DFT results

At the rev-vdW-DF2 level, N(CH3)3 adsorbed on Ni-terminated δ-Ni2Si(100) (axes b < a < c) shows a change in zero-point energy upon adsorption of 0.07 eV, a net charge of the adsorbed species by Bader analysis of 0.10 e, an adsorption-induced work function shift Δφ for a surface area of 1.05 nm² per adsorbate of -1.01 eV and a highest-frequency harmonic mode of the adsorbate of 3044 cm^-1.
At the HISS + transition-state theory with r2SCAN prefactors level, H_i in a-In-Ga-O (In:Ga = 1:5) (180-atom sample no. 5) (remark: a learned potential made the glass; the activation energy is too high, to judge by measurements) shows a log10 of the defect diffusion coefficient in cm²/s at 100 °C, with the Fermi level at the CBM and trapping at charge -1 of -20.1, a log10 of the defect diffusion coefficient in cm²/s at 200 °C, with the Fermi level at the CBM and trapping at charge -1 of -16.0, a log10 of the defect diffusion coefficient in cm²/s at 300 °C, with the Fermi level at the CBM and trapping at charge -1 of -13.3 and a log10 of the defect diffusion coefficient in cm²/s at 400 °C, with the Fermi level at the CBM and trapping at charge -1 of -11.5.